Simulation summary

1. orthorhombic ScNiIn [Pmma, orthorhombic], interstitial H (H$_{\mathrm{i}}$): r2SCAN (remark: in a cell of 36 atoms) binding energy of one added H atom 0.59 eV, volume that one added H atom takes up 1.8 Å³
2. cubic Mo$_3$Al$_2$C [P4$_1$32, cubic], interstitial H (H$_{\mathrm{i}}$): r2SCAN binding energy of one added H atom -0.63 eV, volume that one added H atom takes up 3.6 Å³, change of the cell's net moment with one H atom added 0.00 μB